compound  symmetry  case  theory  remark  overall reaction energy per atom removed [eV]
surface-fluorinated monoclinic HfO2(-111) (F coverage: 18.3 atoms/nm²)  -  reaction Hf* + 4 F* + 2 PEt3(g) → Hf vacancy + HfF4(PEt3)2(g) at a top Hf atom (originally bonded to 6 F; already out on the surface, 6.3 Å from its lattice site), with surface reconstruction, 1.31 nm² surface cell  ωB97M-V//r2SCAN+rVV10  not checked against measurements; the surface has many rebuilt forms, and lower ones may exist; the surface is metastable, as it has a lower form  0.69
bulk nickel  Fm-3m  etch reaction Ni(s) + Htfac(g) → Ni(tfac)(g) + 0.5 H2(g) (tfac = trifluoroacetylacetonate)  rev-vdW-DF2//r2SCAN+rVV10  only r2SCAN+rVV10 has a lab check's verdict  2.48